Q: What does r2SCAN meta-GGA give for LaScO3 in R-3c?
A: The D_calc is 5.766 g/cm^3, the mean nearest-neighbor separation is 2.149 Å, the cell parameter a is 5.774 Å, the unit-cell edge length c is 13.88 Å and the mean bond length between the Sc site and its 6 nearest neighbours is 2.096 Å.
As measured, LaScO3 (perovskite, Pnma) has a density of 5.786 g/cm³ (from unit-cell volume).

Q: What does PET-OMAD-S (machine-learned potential) give for In3GaSbP3 in R3m (-0.5% biaxial strain in the (0001) plane)?
A: The strain energy is 0.471 meV/atom and the mean biaxial stress (tension positive) is -0.578 GPa.

Task: estimate the DFT (PBEsol) result for Cu2IrGa in Fm-3m.
Answer: volume 12.9 Å³/atom

Q: What does vdW-DF-C09 give for NiAs-type CrTe in P63/mmc?
A: The DOS within ~0.2 eV of EF is 0.578 states/eV per atom, the spin polarization around the Fermi energy is 33.82 % and the highest spin magnetic moment among all atomic sites is 3.845 Bohr magnetons.
Experiment gives it an ordered moment of 2.45 μB (NiAs type, for Cr).

Task: estimate the rSCAN result for Co3InN in Pm-3m.
Answer: DOS(EF) 0.303 states/eV per atom, spin polarization around the Fermi energy -52.57 % and highest spin magnetic moment among all atomic sites 1.102 Bohr magnetons

Task: estimate the r2SCAN meta-GGA result for SnGeTe2 in P4/mmm (+1% biaxial strain in the (001) plane).
Answer: ε⊥ (normal to the (001) plane) -0.015 %

Task: estimate the DFT (PBE) result for HfTaSi2 in R-3m (+2% uniaxial strain along [11-20]).
Answer: volume 18.2 Å³/atom

Q: What does DFT (PBE) give for In2AlP2As in P3m1?
A: The direction-averaged hole mass mh (harmonic mean) is 0.123 m0.

Task: estimate the DFT (PBEsol) result for GaAlNAs in P3m1 (+1.2% uniaxial strain along [11-20]).
Answer: volume 16.1 Å³/atom

Q: What does HSE03 give for zinc pyrovanadate (Zn2V2O7) in C2/m (on the lattice of Zn2P2O7)?
A: The calculated direct band gap is 3.573 eV.

Task: estimate the DFT (PBEsol) result for alpha-gallia in R-3c.
Answer: calculated band gap 2.71 eV
Measurements on it find a band gap of 5.1 eV (α, corundum).

Q: What does DFT (PBEsol) give for BaSrTiNbO6 in F-43m?
A: The D_calc is 6.000 g/cm^3, the mean nearest-neighbor separation is 2.159 Å, the cell parameter a is 7.996 Å and the mean bond length between the Nb site and its 6 nearest neighbours is 2.008 Å.

Task: estimate the PBE+D3 result for LaCeBr6 in P-6 (+3% uniaxial strain along [0001], other dimensions held).
Answer: net magnetization 0.12 μ_B/atom

Q: What does PBE+D3(BJ) give for tellurium-I (remark: doubtful)?
A: The mean nearest-neighbor separation is 2.935 Å, the shortest center-to-vertex distance in the Te coordination polyhedron is 2.935 Å and the maximum first-shell bond length around tellurium is 2.935 Å.

Q: What does DFT (PBE) give for Cr8Ni12B6Sn3 in Fm-3m?
A: The highest spin magnetic moment among all atomic sites is 0.000 Bohr magnetons.

Q: What does HSE06@PBE give for strontium aluminum tantalate (Sr2AlTaO6) in I4/m?
A: The calculated band gap is 5.52 eV.